| crystal | symmetry | functional | remark | result |
|---|---|---|---|---|
| Ba2Au7Zn12 | P-6 | DFT-r2SCAN | - | average Bader volume per Ba atom 24.8 Å³; average Bader volume per Au atom 24.2 Å³; average Bader volume per Zn atom 14.3 Å³ |
| Ti3TaIr12 | P4/mmm | DFT-r2SCAN | - | main component V_zz of the EFG tensor at Ta -1.46 ×10²¹ V/m²; EFG asymmetry parameter η at the Ta site 0.00; Ta NQCC (absolute value) 112 MHz; highest nuclear quadrupole resonance frequency of tantalum 24.0 MHz |
| Fe6GaGe | P4/mmm | r2SCAN + spin-orbit coupling | - | magnetocrystalline anisotropy constant 0.13 MJ/m³; magnetocrystalline energy 0.013 meV per magnetic atom; anisotropy field B_a 0.19 T; magnetic hardness parameter κ 0.23; theoretical maximum energy product 235 kJ/m³; net spin magnetization 1.78 T |
| ScMn6Sn2Ge4 | P6/mmm | DFT-r2SCAN | - | D(E_F) with spin-orbit interaction 0.33 per eV per atom |
| VRh6Sb | P4/mmm | DFT-r2SCAN | - | imaginary part of the interband dielectric function at 0.5 eV 43; imaginary part of the interband dielectric function at 0.75 eV 42; imaginary part of the interband dielectric function at 1 eV 64; imaginary part of the interband dielectric function at 1.25 eV 64; imaginary part of the interband dielectric function at 1.5 eV 68; imaginary part of the interband dielectric function at 2 eV 50 |
| SnAs3Te6 | P21/m | r2SCAN+rVV10 | - | average volume per atom 30.6 Å³/atom |
| As3Se2 | R-3m | r2SCAN+rVV10 | - | main component V_zz of the EFG tensor at Se 5.78 ×10²¹ V/m²; EFG asymmetry parameter η at the Se site 0.00 |
| C15H11BrN2O | P-1 | r2SCAN+rVV10 | - | average volume per atom 10.5 Å³/atom |
| Pd4Bi3 | I4/mmm | DFT-r2SCAN | - | C11 127 GPa; C12 104 GPa; C13 91.0 GPa; C33 153 GPa; C44 18.9 GPa; C66 33.4 GPa |
| In3Ga7 | C2/m | DFT-r2SCAN | - | indium 5s density of states at the Fermi energy per eV per indium atom 0.085; indium 5p density of states at the Fermi energy per eV per indium atom 0.29; gallium 4s density of states at the Fermi energy per eV per gallium atom 0.066; gallium 4p density of states at the Fermi energy per eV per gallium atom 0.29 |
| RbK2Sn2Br7 | Imm2 | r2SCAN+rVV10 | - | average Bader volume per Rb atom 33.3 Å³; average Bader volume per K atom 20.6 Å³; average Bader volume per Sn atom 25.9 Å³; average Bader volume per Br atom 43.2 Å³ |
| DyTa7O19 | P-6c2 | DFT-r2SCAN | 4f levels left out | hull distance 0.0 meV/atom; crystal density 8.67 g/cc; heat of formation with spin-orbit effects included -3.180 eV per atom |
| Fr2Te2Se3 | C2/m | r2SCAN+rVV10 | - | absorption cross section per unit volume of a small sphere in water from 400 to 700 nm 18 μm²/μm³; absorption cross section per unit volume of a small sphere in water from 700 to 1350 nm 3.6 μm²/μm³ |
| LiTl2MnCl6 | P-3m1 | r2SCAN+U+rVV10 | - | enthalpy of formation -1.40 eV per atom |
| Yb3TaO6 | C2/m | DFT-HSE06 | - | theoretical band gap 0.96 eV |
| IrVTe4 | Pmn21 | DFT-HSE06 | - | theoretical band gap 0.00 eV |